Computed values

[PET-OMat-S (machine-learned potential)] Ge6MoV2 (space group C222), neutral vanadium-on-Ge antisite defect (next to 5 Ge, 3 Mo and 2 V), supercell size: 36 atoms, reference: pure elements: formation energy = 0.6 eV
[PET-OMat-S+D3(BJ) (machine-learned potential)] Al4N3P (space group Cmc21), neutral H interstitial, 48-atom cell, from the pure elements: formation energy = 1.0 eV
[DFT-HSE06] Cd2Hg2MgTe5 (space group Cm), neutral Hg interstitial (Hg_i), supercell size: 30 atoms, reference: pure elements (remark: doubtful: it includes the strain energy of another functional's geometry): formation energy = 1.4 eV
[DFT-HSE06] Al3As6BIn2 (space group Cm), neutral missing Al atom (v_Al) (site 1 of 3), supercell size: 36 atoms, reference: pure elements (remark: doubtful: it includes the strain energy of another functional's geometry): formation energy = 4.4 eV
[rev-vdW-DF2] Pt2Se10Sn2Ta (space group P-3m1), neutral Sn-on-Pt antisite defect (Sn_Pt), supercell size: 45 atoms, reference: pure elements (remark: doubtful: it includes the strain energy of another functional's geometry): formation energy = -0.1 eV
[DFT-PBEsol] SrSnS2F (space group P4/nmm), neutral Sr vacancy, 40-atom cell, from the pure elements (remark: doubtful): formation energy = 7.9 eV
[DFT-r2SCAN] ordered Cs0.5Na0.5C (space group Pbcm), neutral missing Na atom (v_Na), supercell size: 32 atoms, reference: pure elements: formation energy = 3.5 eV
[LAK] Pb6Se3Sn2Te5 (space group Amm2), neutral Pb interstitial (Pb_i), supercell size: 32 atoms, reference: pure elements (remark: doubtful: it includes the strain energy of another functional's geometry): formation energy = 3.3 eV
[DFT-r2SCAN] Br2FY, neutral missing Y atom (v_Y) in a sheet, supercell size: 36 atoms, reference: pure elements: formation energy = 12.9 eV
[DFT-r2SCAN] Al5CdGa5O16 (space group Cm), neutral missing Ga atom (v_Ga) (site 1 of 4), supercell size: 27 atoms, reference: pure elements: formation energy = 9.2 eV
[DFT-PBEsol] C4CrTi3 (space group R-3m), neutral missing C atom (v_C) (next to 3 Cr and 3 Ti), supercell size: 32 atoms, reference: pure elements: formation energy = -0.3 eV
[DFT-HSE06] BaO8P2Sc (space group P-3m1), neutral missing O atom (v_O) (3-fold site), supercell size: 36 atoms, reference: pure elements (remark: doubtful: it includes the strain energy of another functional's geometry): formation energy = -1.1 eV
[DFT (LDA)] AsCu3Se4 (space group Pmn21), neutral missing Cu atom (v_Cu) (site 1 of 2), supercell size: 32 atoms, reference: pure elements (remark: doubtful: it includes the strain energy of another functional's geometry): formation energy = 0.6 eV
[PET-OMAD-S (machine-learned potential)] BiTe3Y4 (space group Cmmm), neutral missing Bi atom (v_Bi), supercell size: 32 atoms, reference: pure elements: formation energy = 2.7 eV
[vdW-DF2] Hf2MoPt (space group P4/mmm), neutral O interstitial (O_i), supercell size: 32 atoms, reference: pure elements (remark: doubtful: it includes the strain energy of another functional's geometry): formation energy = -1.1 eV
[DFT-HSE06] Ge4Ni7 (space group P-6m2), neutral missing Ge atom (v_Ge) (10-fold site), 33-atom cell, Ni-rich growth conditions (remark: doubtful: it includes the strain energy of another functional's geometry): formation energy = 1.0 eV
[PET-MAD-S 1.6 (machine-learned potential)] VCuGa2 (space group P4/mmm), neutral C interstitial, 32-atom cell, from the pure elements: formation energy = 1.4 eV
[DFT-HSE06] Ca2Ge4Pt3Zr (space group P-4m2), neutral missing Pt atom (v_Pt) (5-fold site), supercell size: 30 atoms, reference: pure elements (remark: doubtful: it includes the strain energy of another functional's geometry): formation energy = 2.2 eV
[PET-OMat-S+D3(BJ) (machine-learned potential)] Sb4Se3 (space group R-3m), neutral missing Sb atom (v_Sb) (3-fold site), 28-atom cell, Sb-rich growth conditions: formation energy = 1.4 eV
[DFT-PBEsol] In2Ga4As5Sb (space group Pm), neutral Ga-on-As antisite (site 3 of 5), 48-atom cell, from the pure elements (remark: doubtful): formation energy = 1.5 eV
[DFT-r2SCAN] Ba3LaRu2O9 (space group P63/mmc), neutral Ag interstitial, 30-atom cell, from the pure elements: formation energy = 2.7 eV
[optB88-vdW] La2NiPd4Sb3 (space group P-4m2), neutral missing La atom (v_La), supercell size: 30 atoms, reference: pure elements (remark: doubtful: it includes the strain energy of another functional's geometry): formation energy = 4.1 eV
[r2SCAN+SOC] ordered Mg1.5Zn1.5La (space group R3m), neutral missing Zn atom (v_Zn) (site 1 of 3), supercell size: 32 atoms, reference: pure elements: formation energy = 0.7 eV
[r2SCAN+D3(BJ)+SOC] Mo2NbW3 (space group P4/mmm), neutral missing Mo atom (v_Mo), supercell size: 24 atoms, reference: pure elements (remark: doubtful: it includes the strain energy of another functional's geometry): formation energy = 4.0 eV
[DFT-HSE06] Nb2CuSn (space group P4/mmm), neutral Nb vacancy, 32-atom cell, from the pure elements (remark: doubtful: it includes the strain energy of another functional's geometry): formation energy = 1.7 eV
[r2SCAN+rVV10] Hf2Ni9Pd (space group P4/mmm), neutral missing Ni atom (v_Ni) (site 4 of 4), supercell size: 48 atoms, reference: pure elements (remark: doubtful: it includes the strain energy of another functional's geometry): formation energy = 1.4 eV
[DFT-HSE06] HfRh4Ga3 (space group P4/mmm), neutral Ga vacancy (site 3 of 3), 32-atom cell, from the pure elements (remark: doubtful: it includes the strain energy of another functional's geometry): formation energy = 1.7 eV
[rVV10] pyrite-type N2Sn, neutral missing N atom (v_N), 24-atom cell, Sn-rich growth conditions (remark: doubtful: it includes the strain energy of another functional's geometry): formation energy = 1.3 eV
[SG4] V3W (space group Fm-3m), neutral V vacancy (next to 4 V and 4 W), 32-atom cell, W-rich (remark: doubtful: it includes the strain energy of another functional's geometry): formation energy = 3.3 eV
[MACE-MPA-0 (machine-learned potential)] Cd4Zn4S5Te3 (space group P3m1), neutral Zn vacancy (next to 3 S and 1 Te), 48-atom cell, from the pure elements: formation energy = 2.2 eV
[DFT-PBEsol] CoCuNiO4 (space group Imma), neutral Ni-on-Co antisite defect (Ni_Co), supercell size: 28 atoms, reference: pure elements (remark: doubtful): formation energy = 0.8 eV
[OFR2] IrRh (space group P4/mmm), neutral B interstitial (B_i), 32-atom cell, Ir-rich growth conditions (remark: doubtful: it includes the strain energy of another functional's geometry): formation energy = 0.2 eV